## V₂Zn₅In (space group C222)
r2SCAN results
magnetization M: 0.63 μB per atom

## Ta₂NbSn₃Se₆ (space group P6̄2m)
MACE-MPA-0 (machine-learned potential) results
formation enthalpy: -0.64 eV per atom